Calculated properties

With LAK on r2SCAN geometries, we obtain for an In atom (neighbours O at 2.02, 2.08, 2.29 and 2.53 Å; nearest metal Zn at 3.23 Å; 2.04 Å from the defect) with the most spin in its sphere at an O vacancy (charge +1; the missing O was bonded to 2 In and 1 Zn; nearest metals In at 2.0 Å, In at 2.1 Å, Zn at 2.1 Å, Ga at 2.9 Å and Zn at 3.4 Å) in a-InGaZnO4 model prepared by cooling at 3 K/ps (remark: a learned potential made the glass; this form is never the stable one in HSE06) a l = 0 component of the spin population in the atom's PAW augmentation sphere of 0.115 electrons, a p-projected spin density integrated over the atomic PAW sphere of 0.067 electrons and a d spin density integrated over the atom's PAW sphere of -0.001 electrons.